Simulation summary

PBr3 in P63, no. 173, (0001) in-plane biaxial strain of +1% by PET-OMat-S+D3(BJ) (machine-learned potential) => volume 33.5 Å³/atom
Ba2HfO4 in I4/mmm, no. 139, -2% [001] uniaxial strain by PBE => volume 17.0 Å³/atom